Relaxed structures from a DFT study of the aqueous cleavage of the Ta-O bond of TaO(OH)2-OTaO(OH)2 (a cluster model of Ta2O5) by H2SO4; 3 further explicit waters, its parts already together

They can include metastable forms and fragments. Learned potentials proposed many of the starting structures.

A reactant or product on its own (3 H, 7 O, 1 S and 1 Ta atoms, singlet), relaxed in B3LYP-D4 in a continuum of water:
12
pbc="F F F"
O 0.56 -3.022 0.708
S -0.233 -2.061 -0.001
O -1.657 -2.098 0.123
O 0.04 -2.202 -1.552
O 0.304 -0.665 0.326
Ta -0.011 1.323 0.303
O 1.351 2.242 -0.659
O -0.118 2.057 2.058
O -1.531 1.601 -0.498
H 0.994 -2.298 -1.755
H -0.922 2.427 2.457
H 1.224 2.694 -1.509
